With r2SCAN+rVV10, we obtain for a tetragonal P4mm KNbO3(001) ferroelectric capacitor with Al(001) electrodes under short-circuit boundary conditions (17 cation planes thick, ending in KO, fcc Al strained to fit the film, abrupt single-domain model, planes counted from the interface that the polarization points away from) (remark: not checked against measurements; an electrode reconstructed) an avg. cation Bader charge, cation plane no. 7 of 0.83 e, an avg. cation Bader charge, cation plane no. 8 of 2.85 e, an avg. cation Bader charge, cation plane no. 9 of 0.83 e, an avg. cation Bader charge, cation plane no. 10 of 2.84 e, an avg. cation Bader charge, cation plane no. 11 of 0.83 e and an avg. cation Bader charge, cation plane no. 12 of 2.83 e.
Calculations on interstitial C in baddeleyite-type hafnium(IV) oxide (net spin 1 μB at charge +1 and 0 μB at charge 0) with HISS + one-dimensional multiphonon theory with HSE06 coupling (remark: near or past the s-wave limit, so it only shows fast capture; such values missed their lab check badly, and real capture can be far faster) yield a direct nonradiative multiphonon electron capture cross section at room temperature, initial charge state +1 of 1.7e-14 cm².
Calculations on the band of the bend of OH bonded to Si (the 3rd highest in wavenumber of 3 such; 3 modes per cell) at the reacting site before the step Hf-O-H* + ZrCl4 → Hf-O-ZrCl3* + HCl (earlier: HfCl4 binds at O-H and loses Cl as HCl, then H2O replaces the grafted group's Cl with OH, releasing HCl (three times)) on α-cristobalite SiO2(101) with 4.9 single silanols per nm² (1.6 nm² cell) with PBEsol (remark: such values missed their lab check in r2SCAN+rVV10; less sure, as it couples to atoms that were held) yield a mean harmonic wavenumber weighted by IR intensity of 892 cm^-1.
With r²SCAN, we obtain for a freestanding 0.59-nm-thick (001)-oriented thin film of tantalum monoarsenide (TaAs) (I41md, no. 109) (4 atomic layers, unlike faces with the top one Ta-terminated) (remark: magnetic here, unlike the bulk, perhaps spuriously) a separation of atomic planes 1 and 2 from the top after relaxation of 0.495 Å, a separation of atomic planes 2 and 3 from the top after relaxation of 2.061 Å and a separation of atomic planes 3 and 4 from the top after relaxation of 1.043 Å.
Calculations on an O atom (bonded to 2 Ga and 1 Zn at 1.83 to 1.97 Å) in amorphous phase of InGaZnO4 (270 K/ps quench) (defect-free, quenched sample 7) with HSE06 on r2SCAN geometries (remark: such values missed their lab check; a learned potential made the glass) yield a ¹⁷O quadrupolar coupling constant C_Q of 4.73 MHz.
Calculations on the removal of one surface atom as GaCl3(g) on hydroxylated β-Ga2O3(010), with 5.8 terminal OH and 5.8 bridging OH per nm², after replacing 11.6 OH per nm² by Cl (1.37 nm² cell) with RPBE//r2SCAN+rVV10 (remark: not checked against measurements; a rebuilt layer, which a real surface needn't reach; an upper bound) yield an energy required for removal at the least strongly held site found, any ligands being taken from the surface of 0.13 eV.
Calculations on the reaction HCO* → CO* + H* on W(110) with r2SCAN+rVV10//rev-vdW-DF2 (remark: the same calculation in rev-vdW-DF2 missed its lab check) yield an intrinsic activation energy of the surface step, from the adsorbed reactant of 0.94 eV.
Calculations on Al(CH3)2ClF* + TaF4* -> Ta(CH3)F4* + Al(CH3)ClF* on Al-terminated Al3Ta (110) with RPBE//rev-vdW-DF2 (remark: the saddle is only one stage's, and another may be higher; the barrier may be too low, as DFT didn't follow the whole path; DFT didn't follow the whole path) yield an activation barrier from reactants adsorbed at infinite separation of 1.48 eV.
Calculations on a N-vacancy complex (N_Ge–Vac_Ge) in diamond-cubic germanium (net spin 1 μB at charge 0 and 0 μB at charge -1) with HSE06 (remark: the spin is unsure; depends on the cell's size) yield a (0/-) thermodynamic transition level above the valence band edge of 0.16 eV and a (0/-) thermodynamic transition level below the conduction band edge of 0.63 eV.
With B2GP-PLYP-D3(BJ)//ωB97X-D3(BJ), we obtain for the gas-phase DEA process e⁻ + Ta(OH) → Ta + OH⁻ (remark: not checked against measurements; includes a large, rough spin-orbit shift; spin-contaminated; an atom's spin-orbit lowering may be too small) a thermochemical threshold E_th(0 K) of 2.95 eV.
With transition-state theory on rev-vdW-DF2//r2SCAN+rVV10, we obtain for RuO4 adsorbed on a full inhibitor layer of butylphosphonic acid (bound by BuPO3H2 → PC4H10O3* + ½ H2; 5.4 per nm²) on clean Cu(111) (1.48 nm² cell, gas at 10 Pa) (remark: not checked against measurements; the adsorbed precursor is ionized, so this holds only at about one per cell; with estimated vibrations) a base-10 logarithm of the equilibrium fractional coverage of the intact adsorbate at 250 °C, without reactions of -8.5.
With rev-vdW-DF2 with HSE06 band edges, we obtain for a Se dopant on a N site in β-trisilicon tetranitride (on the 2c site with 3 Si neighbours at a mean 1.73 Å, with the pure elements as reservoirs) (remark: not converged with the cell's size; not checked against measurements) a midgap formation energy of 6.15 eV and a most stable charge state with the Fermi level at midgap of 1 e.
With RPBE//rev-vdW-DF2, we obtain for the loss of one H atom from adsorbed CH3C to the Ru(10-15) surface, leaving CH2C* and H* an intrinsic activation energy of the surface step, from the adsorbed reactant of 0.37 eV.
With PBEsol, we obtain for interstitial Cl in rhombohedral lanthanum aluminium oxide (R-3c, no. 167) (in the lowest form on its migration path) (remark: rough, as the host's stress is far from linear; a rival form or path lies close; depends on the cell's size; not checked against measurements) a lowest of the three principal elastic dipole components, charge +1, Fermi level pinned to the VBM (positive = lattice dilation) of 19.8 eV, an intermediate principal component of the defect elastic dipole in charge state +1, Fermi energy at the valence-band maximum, positive for a defect that expands the host of 30.6 eV and a highest principal component of the elastic dipole tensor, P_max (charge state +1, Fermi level at the valence band maximum, positive for expansion of the host) of 47.2 eV.
With HSE06 ΔSCF, we obtain for an O atom (bonded to 2 Si at 1.62 to 1.64 Å with an angle of 130°; 5.7 Å into the amorphous SiO2 from the interface) in a stack of amorphous Y2O3 on amorphous SiO2 (remark: atoms' shifts narrowly missed their lab check; one small model of the interface; includes this model's interface dipole) an O 1s CLS vs. mean BE inside a-Y2O3 of 3.40 eV.
Calculations on the reaction chd* → cyclo[CH2CHCHCHCHCH]* + H* on Si-terminated Mo3Si(110) (chd: 1,3-cyclohexadiene) with rev-vdW-DF2 yield a d_TS(C-H), breaking bond of 1.51 Å, a magnitude of the imaginary frequency at the transition state in the rigid-slab approximation of 824 cm^-1, a net Bader charge on the adsorbate in the activated complex of -1.33 e and a ZPE(TS) − ZPE(reactant state) of -0.16 eV.
With CCSD(T)//ωB97X-D3(BJ), we obtain for the gas-phase dissociative ionization e⁻ + SiFClBrI → SiFClI⁺ + Br + 2 e⁻ (remark: not checked against measurements) a thermochemical threshold E_th(0 K) of 11.68 eV.
Calculations on HCOOH adsorbed on bare β-Mo2N(001) (coverage 0.69 per nm², intact) with r2SCAN+rVV10 (remark: the surface is metastable, as it has a lower form) yield an adsorption-induced deformation energy of the surface of 0.32 eV, an energy cost of distorting the adsorbate from its free geometry to its adsorbed geometry of 3.34 eV, an interaction energy (E_int) of the distorted fragments, adsorbate and surface of -5.62 eV, a nonlocal vdW term of the adsorption energy of -0.35 eV, a zero-point energy change upon adsorption (ΔZPE) of 0.02 eV and a highest harmonic wavenumber of the adsorbate of 3661 cm^-1.
With HISS, we obtain for interstitial hydrogen near the interface between GeO2 and Ge(001) (4.2 Å into the Ge from interface 1, bonded to 2 Ge at charge +1, bonded to 1 Ge at charge -1) (remark: one site in one model; a metastable level in HSE06; the same calculation in HSE06 missed its lab check) a trap energy E_T − E_V for the +1/0 transition, referenced to the Ge valence band of 0.57 eV.
With PBEsol ΔSCF on r2SCAN+rVV10 geometries, we obtain for a surface Ta atom (bonded to 10 Ta, and to 2 Cl and Al of the adsorbate; 0.2 Å above the adsorbate-free surface's top heavy atom) beside reacted AlCl3 (split into Al (on Ta) and 3 × Cl (on Ta)) on clean Ta(110) (coverage 0.81 per nm²) (remark: its lab check passed, but had no case like this; other products may be lower) a Ta 4f7/2 BE (vs. E_F, one-point calibration to experiment) of 22.37 eV and a Ta 4f7/2 binding energy shift relative to the substrate peak of 0.80 eV.
With ωB97X-D3(BJ), we obtain for gaseous Si(OMe)⁺ (singlet, cation of: methoxosilicon) an E_ZPE of 1.165 eV, a lowest harmonic vibrational frequency of 185 cm^-1 and a highest harmonic vibrational frequency of 3225 cm^-1.
With r²SCAN, we obtain for near-interface regular Si-Si bond in SiO2 on Si(001) (0.2 Å into the amorphous SiO2 from interface 2, total charge 0, reaction: Si-Si + H2O → Si-OH + H-Si) (remark: one path at one site in one model; the bonds that change differ from those named; an end point may not be fully relaxed; not checked against measurements) an activation energy of the forward reaction of 2.25 eV, an E_a,rev of 1.89 eV and a reaction energy, ΔE of 0.37 eV.
Calculations on diffusion of the W vacancy in bulk tetragonal WSi2 with RPBE (remark: the same calculation in r2SCAN missed its lab check) yield an energy barrier for migration of 5.74 eV.
With r2SCAN+rVV10, we obtain for Cl2 precursor or reactant on a fluorinated α-Al2O3(0001) surface with 15.3 bridging fluorine atoms per nm² (coverage 0.73 per nm², intact) (remark: not checked against measurements) a binding energy to the surface (negative if bound) of -0.18 eV.
With rev-vdW-DF2, we obtain for a self-adatom on Mo(110) precovered with 10.7 F atoms nm⁻² (1.12 nm² cell) (remark: this method missed its lab check on clean surfaces; the layer rearranges into a higher form than its reference, and a lower one may exist; the layer has a lower arrangement that the search missed) a formation energy against Mo(s) of 1.57 eV and a ΔE_ads relative to the clean surface (positive = weaker adsorption) of 0.45 eV.
With vdW-DF2, we obtain for atomic oxygen on the cobalt (0001) surface with all fcc hollow sites occupied by hydrogen (coverage 1.19 per nm², reacted: OH (with H from the surface, on Co)) (remark: not checked against measurements; other products may be lower) a reactive adsorption energy E_ads vs. gas-phase adsorbate (more negative = stronger binding) of -4.69 eV.
With r2SCAN + T-matrix and Boltzmann transport, we obtain for a La dopant on an In site in zincblende indium monophosphide (F-43m, no. 216) (neutral, 1e20 defects/cm³) (remark: this method missed its lab check) a reduction in lattice thermal conductivity at room temperature of 68 % and a Δ(1/κ) at room temperature of 33 m K/kW.
Calculations on the transition state in the aqueous cleavage of the Hf-O bond of HfF3-OSi(OH)3 (a cluster model of a silicate of Hf) by acid hydrolysis with H3O⁺ (3 further explicit waters, etchant at 1 mol/L, hydrolysis; at this point: Hf-O breaks) with ωB97M-V/SMD//B3LYP-D4 yield a Wiberg bond order (WBO) of the hafnium–oxygen bond to the leaving group of 0.12, an IAO charge on the central Hf atom of 1.93 e and a leaving O atom charge (IAO) of -0.89 e.
Calculations on monoclinic ZrO2 (P21/c) alloyed with Ge at 18.8% of the metal sites (stress-free, one quasi-random Zr26Ge6O64 cell) with PBEsol (remark: the monoclinic phase is strongly distorted) yield a mean static dielectric constant at fixed strain of 20.7, a smallest principal value of ε_r^S (static) of 17.3, an intermediate principal static dielectric constant at constant strain of 20.6 and a maximum principal static dielectric constant, strain-clamped of 24.4.
With r2SCAN-D4//ωB97X-D3(BJ), we obtain for the gas-phase dissociative ionization e⁻ + BH(OH2) → BH + H2O⁺ + 2 e⁻ (remark: not checked against measurements; a structure keeps a stray imaginary mode; the neutral has a lower form) a thermochemical threshold E_th(0 K) of 12.89 eV.
With transition-state theory on r2SCAN+rVV10, we obtain for the reaction SiCl2(g) + Cl* → SiCl3* (insertion in a surface bond) at a surface Si atom on Si(001)-(2×1)-Cl surface with the in-plane lattice strained −1.5% from its unstrained value (2.29 nm² cell) (remark: not checked against measurements) a common logarithm of the barrier-crossing frequency per free site, in s⁻¹, from the gas at 1 Torr and 400 °C of -0.1, a common logarithm of the barrier-crossing frequency per free site, in s⁻¹, from the gas at 1 Torr and 600 °C of 0.2, a common logarithm of the barrier-crossing frequency per free site, in s⁻¹, from the gas at 1 Torr and 800 °C of 0.5, a common logarithm of the barrier-crossing frequency per free site, in s⁻¹, from the gas at 1 Torr and 1000 °C of 0.7, a log10 of the surface reaction rate constant in s⁻¹, starting from the adsorbed state, at 400 °C of 8.8 and a log10 of the surface reaction rate constant in s⁻¹, starting from the adsorbed state, at 600 °C of 9.4.
Calculations on an antiparallel bilayer of CdI2-type PbCl2 on InSe in AbbA AcB stacking (sites lettered from the bottom, anions in capitals, strained to a common lattice) with optB86b-vdW (remark: not checked against measurements; sensitive to the choice of valence shells) yield a ΔE vs. AbbA BaC stacking of 79.91 meV per unit cell and a spacing of the atomic planes bounding the van der Waals gap of 3.680 Å.